r2SCAN gives an O atom (bonded to 2 In and 2 Zn; 3.07 Å from the defect) at an O vacancy holding one H (charge -1; as H on metal; the missing O was bonded to 3 In and 1 Zn; nearest metals In at 1.7 Å, In at 2.0 Å, In at 2.3 Å, In at 3.5 Å and In at 3.9 Å) in amorphous InGaZnO_x (In/Ga/Zn molar ratio 10/1/1) (remark: such values missed their lab check; a learned potential made the glass; it may ionize in a larger cell; metals trap two of the electrons, and in HSE06 such forms are almost never as stable as charge +1) a quadrupole coupling C_Q of ¹⁷O of 1.09 MHz and a field-gradient asymmetry η of 0.82.

LAK on r²SCAN geometries predicts that an O atom (bonded to 4 In at 2.15 to 2.55 Å) in amorphous-phase In2O3 (defect-free, melt-quenched sample 2) (remark: such values missed their lab check; a learned potential made the glass) has a quadrupole coupling C_Q of ¹⁷O of 2.54 MHz.